Computed values

Task: estimate the harmonic transition-state theory on rev-vdW-DF2 result for the reaction Ir(acac)3* → Ir(acac)2* + acac* on Ir(100) (acac: acetylacetonate) (remark: this method missed its lab check on barriers; DFT didn't follow the whole path).
Answer: log10 of the forward rate constant in s⁻¹ (200 °C) -4.4, log10 of the forward rate constant in s⁻¹ (300 °C) -1.4, log10 of the forward rate constant in s⁻¹ (400 °C) 0.7, log10 of the backward rate constant in s⁻¹ (300 °C, per site at unit coverages) -22.5 and log10 of the reaction probability per collision from the gas (300 °C) 0.0

Q: What does harmonic transition-state theory on optB88-vdW//rev-vdW-DF2 give for CH3CH2I* → C2H5* + I* on Ru(0001) precovered with 11.8 F/nm² (lateral cell area: 1.02 nm²) (remark: the same calculation in rev-vdW-DF2 missed its lab check on clean surfaces' barriers; the barrier may be far too high, as the path may not begin at the reactant's lowest pose; only an estimate, as no saddle converged)?
A: The log10 of the forward rate constant in s⁻¹ (200 °C) is -8.2, the log10 of the forward rate constant in s⁻¹ (300 °C) is -4.5, the log10 of the forward rate constant in s⁻¹ (400 °C) is -1.9 and the log10 of the reaction probability per collision from the gas (300 °C, if the layer doesn't block it) is -9.1.

Task: estimate the harmonic transition-state theory on rev-vdW-DF2 result for SiHBr2* dissociation to SiHBr* and Br* on Mo/Si-terminated t-MoSi2(110) (remark: this method missed its lab check on barriers; the saddle has no imaginary mode on a rigid slab; the saddle is mainly another motion than the bond's breaking).
Answer: log10 of the forward rate constant in s⁻¹ (200 °C) 10.1, log10 of the forward rate constant in s⁻¹ (300 °C) 10.6, log10 of the forward rate constant in s⁻¹ (400 °C) 10.9 and log10 of the backward rate constant in s⁻¹ (300 °C, per site at unit coverages) 9.8

Task: estimate the harmonic transition-state theory on rev-vdW-DF2 result for the reaction MoO2F2* → MoOF2* + O* on Mo(110) precovered with 23.2 B per nm² (1.12 nm² cell) (remark: this method missed its lab check on clean surfaces' barriers; may be too fast, as any rise to the separated fragments isn't counted).
Answer: log10 of the forward rate constant in s⁻¹ (200 °C) 4.7, log10 of the forward rate constant in s⁻¹ (300 °C) 6.1, log10 of the forward rate constant in s⁻¹ (400 °C) 7.1 and log10 of the reaction probability per collision from the gas (300 °C) 0.0

Q: What does harmonic transition-state theory on r2SCAN+rVV10//rev-vdW-DF2 give for the reaction CNH* → NH* + C* on Al-terminated D023-ZrAl3(110) (remark: the same calculation in rev-vdW-DF2 missed its lab check on barriers)?
A: The log10 of the forward rate constant in s⁻¹ (200 °C) is 8.3, the log10 of the forward rate constant in s⁻¹ (300 °C) is 9.2, the log10 of the forward rate constant in s⁻¹ (400 °C) is 9.8 and the log10 of the backward rate constant in s⁻¹ (300 °C, per site at unit coverages) is -2.1.

Task: estimate the harmonic transition-state theory on optB88-vdW//rev-vdW-DF2 result for the reaction Ru(chd)(CO)3* → Ru(CO)3* + chd* on Al-terminated RuAl(100) precovered with 4.3 C2H5 per nm² (1.61 nm² cell, chd: 1,3-cyclohexadiene) (remark: the same calculation in rev-vdW-DF2 missed its lab check on clean surfaces' barriers; may be too fast, as any rise to the separated fragments isn't counted).
Answer: log10 of the forward rate constant in s⁻¹ (200 °C) 4.5, log10 of the forward rate constant in s⁻¹ (300 °C) 5.9 and log10 of the forward rate constant in s⁻¹ (400 °C) 6.9

Q: What does harmonic transition-state theory on rev-vdW-DF2 give for the bond-breaking step CH3CH2OH* → CH3CHOH* + hydrogen adatom on rhodium (111) with a preadsorbed CH2CHCH2 density of 3.0 nm⁻² (lateral cell area: 1.01 nm²) (remark: this method missed its lab check on clean surfaces' barriers)?
A: The log10 of the forward rate constant in s⁻¹ (200 °C) is 5.5, the log10 of the forward rate constant in s⁻¹ (300 °C) is 6.6, the log10 of the forward rate constant in s⁻¹ (400 °C) is 7.4 and the log10 of the backward rate constant in s⁻¹ (300 °C, per site at unit coverages) is 8.1.

Q: What does harmonic transition-state theory on optB88-vdW//rev-vdW-DF2 give for the reaction TaCp(CO)3* → TaCp(CO)2* + CO* on N-terminated ε-TaN(10-11) (remark: the same calculation in rev-vdW-DF2 missed its lab check on barriers; the saddle has no imaginary mode on a rigid slab; an earlier saddle may be higher)?
A: The log10 of the forward rate constant in s⁻¹ (200 °C) is 10.3, the log10 of the forward rate constant in s⁻¹ (300 °C) is 10.9 and the log10 of the forward rate constant in s⁻¹ (400 °C) is 11.2.

Task: estimate the harmonic transition-state theory on optB88-vdW//rev-vdW-DF2 result for the reaction WBr5* → WBr4* + Br* on Si-terminated tetragonal WSi2(112) precovered with 3.2 N(CH3)2 per nm² (1.24 nm² cell) (remark: the same calculation in rev-vdW-DF2 missed its lab check on clean surfaces' barriers; the barrier may be too high, as the path starts above the reactants' lowest state; the surface itself rearranges; the layer rearranges into a higher form than its reference, and a lower one may exist; may be too fast, as any rise to the separated fragments isn't counted).
Answer: log10 of the forward rate constant in s⁻¹ (200 °C) 7.6, log10 of the forward rate constant in s⁻¹ (300 °C) 8.5, log10 of the forward rate constant in s⁻¹ (400 °C) 9.2 and log10 of the reaction probability per collision from the gas (300 °C, if the layer doesn't block it) 0.0

Q: What does harmonic transition-state theory on RPBE//rev-vdW-DF2 give for the reaction Ni(tmeda)Cl2* → Ni(CH3N(CH2)CH2CH2N(CH3)CH3)Cl2* + H* on Al/Ni-terminated NiAl(110) precovered with 11.0 H per nm² (1.64 nm² cell, tmeda: tetramethylethylenediamine) (remark: may be too fast, as any rise to the separated fragments isn't counted; may be bound too weakly, as this method favours another spin)?
A: The log10 of the forward rate constant in s⁻¹ (200 °C) is -7.9, the log10 of the forward rate constant in s⁻¹ (300 °C) is -4.4 and the log10 of the forward rate constant in s⁻¹ (400 °C) is -2.0.

Task: estimate the harmonic transition-state theory on r2SCAN+rVV10//rev-vdW-DF2 result for the reaction Co(iPr-amd)2* → Co(iPr-amd)* + iPr-amd* on Co/Si-terminated CoSi(100) precovered with 14.1 Si per nm² (1.56 nm² cell, iPr-amd: N,N'-diisopropylacetamidinate) (remark: the same calculation in rev-vdW-DF2 missed its lab check on clean surfaces' barriers; the barrier may be far too high, as the path may not begin at the reactant's lowest pose; the energy of spin polarization is rev-vdW-DF2's; the path may rise further; only an estimate, as no saddle converged; the slab's lower magnetic state isn't used; may be too fast, as any rise to the separated fragments isn't counted; may be off by tenths of an eV, from the treatment of spin; may be bound too weakly, as this method favours another spin).
Answer: log10 of the forward rate constant in s⁻¹ (200 °C) 4.7, log10 of the forward rate constant in s⁻¹ (300 °C) 6.1 and log10 of the forward rate constant in s⁻¹ (400 °C) 7.1

Task: estimate the harmonic transition-state theory on r2SCAN+rVV10//rev-vdW-DF2 result for the reaction Si2H6* → SiH3SiH2* + H* on Ni-terminated δ-Ni2Si(100) (axes b < a < c) precovered with 5.7 CO per nm² (1.05 nm² cell) (remark: the same calculation in rev-vdW-DF2 missed its lab check on clean surfaces' barriers; an adsorbate has partly split; it may split as it lands).
Answer: log10 of the forward rate constant in s⁻¹ (200 °C) 12.2, log10 of the forward rate constant in s⁻¹ (300 °C) 12.4 and log10 of the forward rate constant in s⁻¹ (400 °C) 12.6